DFT results

1. TaCoAl2 (P4/mmm): r2SCAN (remark: metallic, and in good metals electrons carry most of the heat) bulk-to-shear modulus ratio 1.55, v$_{l}$ 6.00 km/s, transverse sound velocity 3.53 km/s, average acoustic velocity 3.91 km/s, Debye temperature θ$_{D}$ 485 K, minimum lattice thermal conductivity κ$_{min}$ 1.3 W m-1 K-1
2. NiIr$_{2}$ (P$\bar{3}$m1, no. 164): r2SCAN (remark: metallic, and in good metals electrons carry most of the heat) bulk-to-shear modulus ratio 1.73, v$_{l}$ 5.45 km/s, transverse sound velocity 3.11 km/s, average acoustic velocity 3.46 km/s, Debye temperature θ$_{D}$ 436 K, minimum lattice thermal conductivity κ$_{min}$ 1.2 W m-1 K-1
3. MgUB$_{2}$O$_{7}$ (Pbcm, no. 57): r2SCAN bulk-to-shear modulus ratio 2.59, v$_{l}$ 5.58 km/s, transverse sound velocity 2.82 km/s, average acoustic velocity 3.16 km/s, Debye temperature θ$_{D}$ 401 K, minimum lattice thermal conductivity κ$_{min}$ 1.1 W m-1 K-1
4. Y$_{4}$IrCu$_{3}$ (Pmm2, no. 25): r2SCAN (remark: metallic, and in good metals electrons carry most of the heat) bulk-to-shear modulus ratio 3.18, v$_{l}$ 4.00 km/s, transverse sound velocity 1.88 km/s, average acoustic velocity 2.12 km/s, Debye temperature θ$_{D}$ 227 K, minimum lattice thermal conductivity κ$_{min}$ 0.56 W m-1 K-1